Formula & Symmetry & System & Theory & Surface energy γ [J/m2] & experiment \\
\hline
Pd$_2$Ta & No. 71 & (0 0 1)-oriented surface, Pd-terminated, with Ta beneath & r2SCAN & 2.1 & - \\
NiWO$_4$ (nickel tungstate) & No. 13 & (0 1 0)-oriented surface, terminated by 2 O, with Ni beneath & r2SCAN+U & 0.8 & - \\
ordered Ca$_3$Sb$_{1.5}$P$_{0.5}$ & No. 14 & (1 0 -1)-oriented surface, Ca-terminated, with Ca and Ca beneath & r2SCAN+rVV10 & 0.7 & - \\
perovskite CaMoO$_3$ & - & (0 0 1)-oriented surface, terminated by 2 O, with O beneath & r2SCAN & 1.4 & - \\
face-centered cubic lead & - & (1 1 0)-oriented surface, Pb-terminated, with Pb beneath & r2SCAN & 0.3 & Pb (Fm-3m): mean surface energy 0.56 J/m² (generally measured just below melting point) \\
InPt$_5$Si & No. 123 & (1 1 2)-oriented surface, terminated by 2 Pt, with PtInSi beneath & r2SCAN & 1.6 & - \\
BaFeKO$_3$ & No. 64 & (0 0 1)-oriented surface, O-terminated, with Ba beneath & r2SCAN+U & 0.6 & - \\
B$_{16}$Co$_5$ & No. 51 & (0 0 1)-oriented surface, B-terminated, with 2 Co, a half layer of B and 2 B beneath & r2SCAN & 2.6 & - \\
Ba$_2$CuO$_3$ & No. 71 & (0 0 1)-oriented surface, BaO-terminated, with CuO beneath & r2SCAN & 0.5 & - \\
CdZnS2 & I-42d & (110) surface, ending in S over CdZn & r2SCAN & 0.5 & - \\
triclinic stannous pyrophosphate & - & (0 1 0)-oriented surface, terminated by a half layer of O, with Sn beneath & r2SCAN & 0.3 & - \\
B$_2$Li$_2$Na$_2$O$_5$ & No. 63 & (0 0 1)-oriented surface, terminated by a half layer of Na, with Li beneath & r2SCAN & 0.8 & - \\
TaAs$_2$ (tantalum diarsenide) & No. 12 & (2 0 -1)-oriented surface, As-terminated, with As and Ta beneath & r2SCAN & 1.2 & - \\
NbPRu & No. 62 & (1 0 0)-oriented surface, Nb-terminated, with Ru beneath & r2SCAN & 2.9 & - \\
NaO$_6$OsPr$_2$ & No. 14 & (1 1 -3)-oriented surface, O-terminated, with 2 O beneath & r2SCAN & 1.2 & - \\
Cu$_2$HgO$_4$ & No. 141 & (0 0 1)-oriented surface, terminated by a half layer of Hg, with 2 O beneath & r2SCAN & 0.7 & - \\
Co$_2$Ge$_3$Ho$_3$ & No. 63 & (0 1 0)-oriented surface, terminated by 2 Ho, with 2 Ge beneath & r2SCAN & 1.0 & - \\
AsLaMoO & No. 129 & (1 0 1)-oriented surface, La-terminated, with MoO beneath & r2SCAN & 1.4 & - \\
Bi2O2(SO4) & C2/c & (110) surface, ending in Bi over Bi and 5 O & r2SCAN & 0.5 & - \\
LaInO$_3$ (lanthanum indate) & No. 194 & (10-11)-oriented surface, terminated by a half layer of La, with 2 O beneath & r2SCAN & 0.9 & - \\
Sr5Cu2O8 & I4/mmm & (101) surface, ending in half a plane of O over 2 Sr & r2SCAN & 0.9 & - \\
TmP$_5$ (thulium pentaphosphide) & No. 11 & (1 0 -1)-oriented surface, terminated by 2 P, with TmP$_2$ beneath & r2SCAN & 0.9 & - \\
MgO$_4$PtZn & No. 74 & (1 0 1)-oriented surface, terminated by a half layer of Mg, with Zn beneath & r2SCAN & 1.4 & - \\
μ-Fe$_7$W$_6$ & - & (01-12)-oriented surface, terminated by a half layer of Fe, with W, Fe and W$_2$Fe$_2$ beneath & r2SCAN & 3.2 & - \\
IrO$_6$PtSr$_2$ & No. 12 & (3 1 -1)-oriented surface, O-terminated, with O, O and Sr beneath & r2SCAN & 0.9 & - \\
Cu$_2$Se$_5$Sr$_2$Zr & No. 12 & (2 0 -1)-oriented surface, terminated by a half layer of ZrSe$_2$, with Cu beneath & r2SCAN & 0.6 & - \\
hcp aluminum & No. 194 & (10-11)-oriented surface, Al-terminated, with Al beneath & r2SCAN & 0.9 & Al (Fm-3m): mean surface energy 0.98 J/m² \\
Ni$_8$Pd & No. 139 & (1 0 0)-oriented surface, terminated by 3 Ni, with Ni$_2$Pd beneath & r2SCAN & 2.4 & - \\
Pd$_3$ZnZr$_8$ & No. 123 & (1 0 1)-oriented surface, terminated by a half layer of Zn, with Zr beneath & r2SCAN & 2.0 & - \\
CaO$_8$V$_4$ & No. 8 & (0 1 0)-oriented surface, CaO8V4-terminated, with CaO8V4 beneath & r2SCAN & 1.3 & - \\
CuGeZr & No. 62 & (2 1 0)-oriented surface, Ge-terminated, with Zr beneath & r2SCAN & 1.6 & - \\
Al$_7$Mg & No. 225 & (1 1 0)-oriented surface, terminated by a half layer of Al, with MgAl$_3$ beneath & r2SCAN & 1.0 & - \\